Computed values

* Ir3Y (100) surface (C2/m), 8.6 Å thick: optPBE-vdW N(E) within ~0.2 eV of EF 0.978 states/eV per atom
* ZnPd2V (P4/mmm), neutral Pd on the Zn site, vs. pure elements, 32 atoms/cell: DFT-r2SCAN energy of formation 0.58 eV
* Ga5AlP4Sb2 (Pmm2), Ge substituting for P (next to 4 Ga), 1 in 8: DFT (LDA) (remark: doubtful) net spin magnetic moment per cell 0.000 μB, maximum atom-resolved spin moment 0.000 μB
* NiCoIn2Sb2 (11-20) surface (R3m), 4.3 Å thick: DFT-r2SCAN γ_surf 0.84 J/m2
* Zn7S3Te4 (Imm2): DFT-HSE06 calculated VBM–CBM gap 1.63 eV
* AuAgCa2As2, slab model of the (11-20) surface, approximately 9 Å thick: DFT-HSE06 (remark: doubtful: this k-mesh is coarse for a metal) VBM depth below vacuum 4.27 eV
* RhZnYGe2 (100) surface (I-4m2), 4.0 Å thick: AM05 (remark: doubtful: it includes the strain energy of another functional's geometry) γ_surf 1.45 J/m2
* V2TiO5 (Cmcm), (001) surface, 4.9 Å film: HISS calculated VBM–CBM gap 3.35 eV